Simulation summary

Formula; Space group; Case; Functional; Remark; Interaction energy of the pair (negative for attraction) [eV]
CdPd5Au3In3Sn3; P31m; far pair; PBEsol; doubtful: the cell, or its vacuum, may be too small for this result; 0.122
GaAl5In3N9; Cm; close pair; rSCAN; doubtful: it includes the strain energy of another functional's geometry; 0.014
BC15; -; 2D form, close pair; Tersoff (force field); -; 1.402
Al6Ga2SiN7; Fmm2; close pair; PBE; doubtful: it includes the strain energy of another functional's geometry; -3.921
Mg8O7N; Fmmm; close pair; MACE-MPA-0+D3(BJ) (machine-learned potential); -; 0.399
PbCu7AgN3; Cm; far pair; r²SCAN+SOC; doubtful: it includes the strain energy of another functional's geometry; -0.734
Ga7InAs7Se; P1; close pair; PET-OMAD-S (machine-learned potential); -; 0.327
Si7P; R-3m; far pair; PBE; -; 0.040
GeSn3PO7; Pmm2; middle pair; PBE; -; -1.194
Si6CN7; P3; far pair; PET-OMat-S (machine-learned potential); -; -0.536
Mg7Ge7C2N12; P-1; middle pair; PBEsol; -; -0.362
Al2B12CN13; P1; far pair; rVV10; doubtful: the reference from which the result counts may be unsound; -0.541
Al8GeP7; P-4m2; far pair; PBE; doubtful; -0.213
AlGe10Si; P1; far pair; PBEsol; doubtful; 0.123
AlSi5Ge6; Cm; far pair; PBE; -; 0.150
Nb2Zr4CN5; P2/m; close pair; SevenNet-l3i5 (machine-learned potential); -; 0.056
Bi7Sb; Pm; middle pair; r²SCAN; doubtful: the cell, or its vacuum, may be too small for this result; -0.004
W4PS5Se2; Cm; middle pair; PET-OMAD-S+D3(BJ) (machine-learned potential); -; 0.250
Al5GeH18; C2; far pair; PBE; doubtful: it includes the strain energy of another functional's geometry; -0.497
Mg9Te8S; R3m; far pair; LAK; doubtful: it includes the strain energy of another functional's geometry; -0.118
Li5CuNb2S8; P-4m2; far pair; MACE-MPA-0 (machine-learned potential); -; 0.285
Si7Sb; R-3m; far pair; MACE-MPA-0 (machine-learned potential); -; 0.116
Ag8Br2SI5; Cm; close pair; PET-OMat-S (machine-learned potential); -; 0.297
In3Sc6Y6Si2N13; P1; far pair; r²SCAN; doubtful: it includes the strain energy of another functional's geometry; -0.984
Ag2MgNa5O4; C2; far pair; PET-OMAD-S (machine-learned potential); -; 1.060
Hg10Ag2Cd3Te15; P1; far pair; AM05; doubtful: it includes the strain energy of another functional's geometry; 0.059
Ga8GeAs7; Fmm2; close pair; optB88-vdW; doubtful: it includes the strain energy of another functional's geometry; 0.182
Mg6Zn6S5ClSe6; Cm; far pair; PBEsol; doubtful: it includes the strain energy of another functional's geometry; 0.119
ZnAl11W2Nb2; Cm; close pair; r²SCAN+SOC; doubtful: it includes the strain energy of another functional's geometry; 0.195
Zn4CdMgO5Cl; P1; close pair; PBEsol; doubtful; 0.661
Li8BC7; P-1; middle pair; LDA; doubtful: it includes the strain energy of another functional's geometry; -4.103
Mo2Zr2S7Br; P3m1; middle pair; MACE-MPA-0 (machine-learned potential); doubtful: it includes the strain energy of another functional's geometry; 1.018